the aqueous cleavage of the Si-O bond of SiF3-OGe(OH)3 (a cluster model of SiGe's oxide) by water, 3 further explicit waters, in pure water, associative path by ωB97M-V/SMD//B3LYP-D4 (remark: this method missed its lab check) -> G(INT3, adduct) − G(separated reactants) at 25 °C 16.3 kJ mol⁻¹, TS4 Gibbs energy ΔG referenced to the separate reactants at 25 °C (Si–O bond rupture) 26.6 kJ mol⁻¹, Gibbs free energy of the product complex relative to the separated reactants at 25 °C 13.9 kJ mol⁻¹
ZnF<sub>2</sub> (110) surface, reaction Zn(acac)* + F* + Hacac(g) → Zn(acac)2* + HF(g) at a top Zn atom (originally bonded to 5 F), 1.65 nm² surface cell by rev-vdW-DF2//r²SCAN+rVV10 (remark: not checked against measurements; a state may be metastable; crowded by its periodic images) -> reaction energy ΔE for taking up the ligand 0.47 eV
bare Mo(110), MoO2Cl2 adsorbed on a full inhibitor layer of ethanol (bound by EtOH → C2H5O* + ½ H2; 5.9 per nm²), less one molecule per cell,, 1.54 nm² cell by transition-state theory on optB88-vdW//r²SCAN+rVV10 (remark: not checked against measurements; the reference layer relaxed to a lower form; with estimated vibrations) -> Arrhenius activation energy E<sub>a</sub>,des for desorption of the intact molecule, T = 400 °C 3.75 eV, log10 k<sub>des</sub> (k<sub>des</sub> in s⁻¹) for desorption of the intact molecule at 250 °C -18.0, log10 k<sub>des</sub> (k<sub>des</sub> in s⁻¹) for desorption of the intact molecule at 400 °C -9.9, log10 k<sub>des</sub> (k<sub>des</sub> in s⁻¹) for desorption of the intact molecule at 550 °C -4.8
pristine (100) surface of TiN, reaction [CH3O]* + Ru(dmbd)(CO)3 → [CH3O]Ru(dmbd)(CO)2* + CO (Ru(dmbd)(CO)3 = tricarbonyl(2,3-dimethylbutadiene)ruthenium) at a full inhibitor layer of trimethoxy(propyl)silane (bound by Si(nPr)(OMe)3 → SiC5H13O2* + CH3O*; 1.7 per nm²), 1.78 nm² supercell, gas pressure 10 Pa by transition-state theory on optB88-vdW//r²SCAN+rVV10 (remark: not checked against measurements; its electronic state is in doubt; with estimated vibrations) -> log10 of the site-normalized net reaction rate in s⁻¹ at 150 °C, with competing channels neglected -23.3, log10 of the site-normalized net reaction rate in s⁻¹ at 250 °C, with competing channels neglected -19.4, log10 of the site-normalized net reaction rate in s⁻¹ at 350 °C, with competing channels neglected -16.7
SiF(CH<sub>2</sub>SiH<sub>3</sub>)<sub>3</sub> + H<sub>2</sub>O → SiH<sub>3</sub>(CH<sub>3</sub>) + SiF(OH)(CH<sub>2</sub>SiH<sub>3</sub>)<sub>2</sub> (in water), un-ionized molecules at 1 M in pure water, without explicit solvation by PBE0-D3(BJ)/SMD//B3LYP-D4 (remark: checked against only a few measurements) -> Gibbs free energy of reaction at 25 °C -89.0 kJ mol⁻¹
reaction cyclo[C(CH(CH)(CH2))CCHC(CH3)(O)CCH]* → CH3C(O)CCHC(CCH)CH(CH)CH2* on Ru(10-15) by harmonic transition-state theory on optB88-vdW//rev-vdW-DF2 (remark: the same calculation in rev-vdW-DF2 missed its lab check on barriers) -> log10 k<sub>f</sub>(200 °C) in s⁻¹ 3.4, log10 k<sub>f</sub>(300 °C) in s⁻¹ 5.2, log10 k<sub>f</sub>(400 °C) in s⁻¹ 6.6, base-10 logarithm of the reverse reaction rate constant in s⁻¹ at 300 °C -1.0
gas-phase dissociative electron attachment e⁻ + InMe2F → InMe2 + F⁻ by B2GP-PLYP-D3(BJ)//ωB97X-D3(BJ) (remark: not checked against measurements) -> E<sub>th</sub> (thermochemical, 0 K) 1.83 eV
amorphous SiO<sub>2</sub> surface carrying 4.1 × 10¹⁴ OH/cm², band of the Hf-N stretch of N bonded to two C and Hf (mixed with the rock of CH3 bonded to C; 2 modes per cell) at the reacting site after the step O-H* + O-Hf(NEtMe)3* → (O)2Hf(NEtMe)2* + HNEtMe (earlier: Hf(NEtMe)4 binds at O-H and loses NEtMe as HNEtMe), cell area 1.5 nm² by r²SCAN+rVV10 (remark: one small patch, and a learned potential made the glass; the product may have lower forms) -> average interatomic distance in the bonds that stretch 1.989 angstrom, Cartesian force constant of the bonded pair projected onto the bond axis 21.7 eV/Å², portion of the band attributable to the stated motion 30 %
ordered Hf<sub>0.5</sub>Zr<sub>0.5</sub>O<sub>2</sub> (Cmmm, No. 65), zinc dopant on a zirconium site, Δμ<sub>i</sub> = 0 for all elements, relative to the elemental phases by r²SCAN with HSE06 band edges (remark: not checked against measurements) -> defect formation energy at mid-gap 7.10 eV, energetically most favorable charge state, Fermi level halfway between VBM and CBM -2 e
dissociation of adsorbed SiH<sub>3</sub>CH<sub>3</sub> into adsorbed SiH<sub>2</sub>CH<sub>3</sub> and an adsorbed H atom on Si-terminated PtSi(011) (axes b < a < c) by harmonic transition-state theory on RPBE//rev-vdW-DF2 (remark: the reactant is unbound in this method, so this means little) -> log10 k<sub>f</sub>(200 °C) in s⁻¹ 7.7, log10 k<sub>f</sub>(300 °C) in s⁻¹ 8.4, log10 k<sub>f</sub>(400 °C) in s⁻¹ 9.0
hydrogen-covered Si<sub>0.25</sub>Ge<sub>0.75</sub> (001) surface with 2×1 periodicity, apart from the reaction site, with in-plane lattice constrained to silicon (ε = −3.0%), reaction SiHCl3(g) → SiHCl2* + Cl* (dissociative adsorption) at the two atoms of one dimer (bare Si and bare Si), 2.36 nm² surface cell by rev-vdW-DF2//r²SCAN+rVV10 (remark: r2SCAN+rVV10 missed its lab check on barriers; a barrierless path may exist; one random arrangement of the alloy) -> E<sub>a</sub> (relative to the adsorbed state) 0.26 eV, transition-state energy relative to the separated reactants -0.12 eV, reverse barrier 2.05 eV, max(E<sub>j</sub> − E<sub>i</sub>) over all states i and later states j of the reaction path 0.26 eV
CH4 adsorbed on bare InP(110), coverage 0.68 per nm², intact by r²SCAN+rVV10 (remark: this method missed its lab check) -> adsorption energy, defined as E(adsorbate/surface) − E(surface) − E(free adsorbate) -0.23 eV
the aqueous cleavage of the Si-N bond of Si(OH)3-NHSi(OH)3 (a cluster model of silicon nitride) by F⁻, 3 further explicit waters, etchant at 1 mol/L, associative path by r²SCAN-D4/SMD//B3LYP-D4 (remark: this method missed its lab check) -> Gibbs free energy of the product complex relative to the separated reactants at 25 °C -33.3 kJ mol⁻¹
bare Cu(111) versus amorphous Al2O3 with 7.2 OH per nm², initial uptake of isopropoxodimethylaluminium after the inhibitor bis(dimethylamino)dimethylsilane (100 Pa; a full layer wherever it stays), precursor at 10 Pa by transition-state theory on optB88-vdW//r²SCAN+rVV10 (no better than guessing on published processes) (remark: r2SCAN+rVV10 missed its lab check on sticking probabilities; first steps on ideal surfaces, not a film's selectivity; one patch of a glass that a learned potential made; the slab has a lower form; this approach missed its lab check on selectivity) -> log10 of the uptake selectivity for Cu(111) over Al<sub>2</sub>O<sub>3</sub> (ratio of rates) at 150 °C -0.1
a free-standing (101) film of 4 cation layers cut from anatase (I41/amd) TiO2, at -2% biaxial strain, bare by r²SCAN on r²SCAN+rVV10 geometries (remark: not checked against measurements) -> surface formation energy (mean of both faces, relative to the equally strained crystal) 0.66 J m⁻², absolute difference in E<sub>vac</sub> between the top and bottom surfaces 0.01 eV
antipolar Pbca phase of Hf<sub>0.5</sub>Zr<sub>0.5</sub>O<sub>2</sub> with Ca substituted on 3.12% of the cation sites and 1.56% of the O sites vacant for charge compensation, coherent with the (111) plane of the polar phase at +2% biaxial strain, in its own most stable orientation, one SQS supercell (Zr<sub>16</sub>Hf<sub>15</sub>CaO<sub>63</sub>) by r²SCAN+rVV10 -> effective coordination number of calcium 6.1, average bond length l<sub>av</sub> of Ca 2.337 angstrom, effective coordination number of hafnium 6.7, average bond length l<sub>av</sub> of Hf 2.142 angstrom, effective coordination number of zirconium 6.7, average bond length l<sub>av</sub> of Zr 2.160 angstrom
MoBr<sub>4</sub> → MoBr<sub>3</sub> + Br (gas phase) by CCSD(T)//ωB97X-D3(BJ) (remark: not checked against measurements) -> energy required to break the bond at T = 0 K 2.81 eV
CoSi<sub>2</sub> (cobalt disilicide) (Fm-3m, No. 225), gallium dopant on a cobalt site by RPBE (remark: not checked against measurements) -> defect formation energy relative to the lowest-energy Ga site at the Co-rich limit where a native defect becomes spontaneous 1.16 eV, defect formation energy relative to the lowest-energy Ga site at the Si-rich limit where a native defect becomes spontaneous 0.00 eV, E<sub>f</sub> − E<sub>f</sub>,min for Ga sites at mid-range chemical potentials 0.48 eV
Rh(PF<sub>3</sub>)<sub>3</sub> adsorbed on RhAl(110) exposing both Al and Rh atoms by rev-vdW-DF2 -> minimum bond length from adsorbed-species rhodium to surface aluminum 2.53 angstrom, minimum Rh-Rh bond length between adsorbate and surface 3.00 angstrom, maximum Rh–P bond distance in the adsorbate 2.24 angstrom, maximum F–P bond distance in the adsorbate 1.59 angstrom
Si-Si bond breaking by aqueous HF in the presence of acetic acid for silicon modeled as a SiH(SiH<sub>3</sub>)<sub>2</sub>-SiH<sub>3</sub> cluster, explicit solvation by 3 extra waters, 1 molar etchant in preassociated form, associative channel by PBE0-D3(BJ)/SMD//B3LYP-D4 (remark: this method missed its lab check) -> ΔG‡ at 25 °C (maximum rise in G from the reactants or any prior minimum) 130.4 kJ mol⁻¹, per-bond log10 TST rate (rate in s⁻¹) for 1 M preassociated etchant at T = 25 °C -10.1
amorphous indium-gallium oxide (2:1 In:Ga), Ga atom (bonded to 4 O at 1.83 to 1.86 Å), quenched sample no. 2, free of defects by r²SCAN (remark: such values missed their lab check; a learned potential made the glass) -> nuclear quadrupole coupling constant C_Q of ⁷¹Ga -11.8 MHz, EFG asymmetry parameter η 0.65
*N<sub>2</sub>H<sub>4</sub> → *NH<sub>2</sub>NH + *H on CH<sub>2</sub>CHCH<sub>2</sub>*-precovered Rh(111), 3.0 CH<sub>2</sub>CHCH<sub>2</sub>* nm⁻², surface cell area 1.01 nm² by r²SCAN+rVV10//rev-vdW-DF2 (remark: the same calculation in rev-vdW-DF2 missed its lab check on clean surfaces' barriers; the slab's lower magnetic state isn't used) -> forward activation barrier from the adsorbed reactant 0.66 eV, reverse activation barrier from the separately adsorbed products 1.25 eV, ΔE<sub>TS</sub> relative to the clean surface (gas-phase reference for both) 0.34 eV
Σ3 (111) twin boundary in B20 CoSi by r²SCAN (remark: r2SCAN probably overstates its magnetism) -> radius of the largest empty sphere, measured to the nearest atom center 2.01 angstrom
CH<sub>3</sub>CCH adsorbed on the silicon-terminated (021) face of the C49 polymorph of TiSi<sub>2</sub> (a axis shortest, b axis longest) by optB88-vdW//rev-vdW-DF2 (remark: the same calculation in rev-vdW-DF2 missed its lab check) -> energy of adsorption (negative = exothermic) -2.18 eV, ΔE<sub>form</sub> (ref. CH<sub>4</sub>(g) and H<sub>2</sub>(g)) 2.59 eV
bimolecular gas-phase exchange Ti(CH<sub>3</sub>)Cl<sub>3</sub> + BH<sub>3</sub> → TiHCl<sub>3</sub> + BH<sub>2</sub>CH<sub>3</sub> by r²SCAN-D4//ωB97X-D3(BJ) (remark: not checked against measurements; the saddle lies below the separated products; part of the path wasn't followed, so the barrier may be higher) -> singlet TS enthalpy at 298 K with respect to the isolated reactants -0.3 kJ mol⁻¹
HCl adsorbed on bare Si(111), with adatoms and rest atoms (2×2), coverage 0.65 per nm², reacted: split into Cl (on Si) and H (on Si), 1 Cl-H bond opened by ωB97M-V//r²SCAN+rVV10 (remark: the same calculation in r2SCAN+rVV10 missed its lab check; other products may be lower) -> energy of reactive adsorption from the gas phase, negative for exothermic adsorption -2.87 eV
F on O's site in a stack of monoclinic HfO<sub>2</sub>(001) between TaC(001) electrodes, 2.1 angstrom from the electrode's outer atomic plane at interface no. 1, bonding partners 2 Hf and 1 Ta, 7.5×10¹³ per square centimetre by LAK (remark: one site in one model; only metastable here; not checked against measurements) -> E<sub>f</sub>(E<sub>F</sub>,electrode) relative to molecular F<sub>2</sub> and molecular O<sub>2</sub> 0.14 eV
NaAuGe (Imm2, No. 44), r2SCAN-relaxed structure, a < b < c by r²SCAN -> areal ballistic conductance for transport normal to the (111) plane 0.440 ×10¹⁵ S/m²
polar orthorhombic (Pca21) HfO2 with Ce on 6.25% of the cation sites, (111) film at -1% biaxial strain, one quasi-random Hf30Ce2O64 cell, uniform polarization reversal with the polar and spacer layers swapping roles by HSE06 on r²SCAN+rVV10 geometries (remark: another path to the same state is lower) -> computed E<sub>gap</sub> (at the transition state) 4.15 eV
gas-phase reaction NbBr3 → NbBr2 + Br by r²SCAN+rVV10//PBE0-D3(BJ) (remark: not checked against measurements) -> reaction enthalpy Δ<sub>r</sub>H at T = 298 K 367.3 kJ mol⁻¹
[TiO(C<sub>2</sub>H<sub>3</sub>O<sub>2</sub>)(H<sub>2</sub>O)<sub>4</sub>]⁺ dissolved in water, distorted pentagonal bipyramidal, singlet, ligand bound by 2 carboxyl O; ligand, in any protonation state: acetate by ωB97M-V/SMD//B3LYP-D4 with no outer waters -> IAO charge on Ti 1.41 e, intrinsic atomic orbital charge on the acetate ligand -0.49 e, mean IAO partial charge on the H₂O ligands 0.17 e, partial charge of the oxo oxygen in the intrinsic atomic orbital basis -0.61 e, IAO charge on the most positive H 0.445 e
a-InGaZnO<sub>4</sub> obtained at a quenching rate of 270 K ps⁻¹, O atom (bonded to 2 Ga and 2 Zn; 2.46 Å from the defect) at interstitial H (charge -1; as H on metal; nearest metals Zn at 1.7 Å, In at 1.9 Å, Zn at 2.6 Å, Ga at 2.8 Å and Ga at 3.0 Å) by HSE06 on r²SCAN geometries (remark: such values missed their lab check; a learned potential made the glass; usually not the lowest form at this charge) -> electric quadrupole coupling constant C_Q of the O-17 nucleus 3.71 MHz